DFT results

Ga4TeSeS2 in P3m1, 3 + 3 superlattice by DFT (LDA) (remark: doubtful: it includes the strain energy of another functional's geometry) -> formation energy per atom -0.52 eV/atom
Pt2Ag5Au5 in Pmmm, 1 + 1 superlattice by rSCAN (remark: doubtful: it includes the strain energy of another functional's geometry) -> formation energy per atom -0.05 eV/atom
Rb2CuP (rubidium copper phosphide) in Cmcm, No. 63 by MS-B86bl (remark: doubtful: it includes the strain energy of another functional's geometry) -> formation energy per atom -0.24 eV/atom
Y3PSbAs in P4/mmm, No. 123, 1 + 1 superlattice by hybrid DFT (HSE06) -> formation energy per atom -1.63 eV/atom
Ta-Mo-Fe compound Ta2MoFe in P4/mmm, No. 123 by DFT (r2SCAN) -> formation energy per atom -0.10 eV/atom
SnGeTe2, free-standing 2D crystal by rSCAN (remark: doubtful: it includes the strain energy of another functional's geometry) -> formation energy per atom -0.06 eV/atom
HfTiIr2 in P4/mmm, 1 + 1 superlattice by vdW-DF3-opt1 -> formation energy per atom -0.88 eV/atom
PtTiGeSi in Pm, No. 6 by DFT (LDA) (remark: doubtful: it includes the strain energy of another functional's geometry) -> formation energy per atom -0.57 eV/atom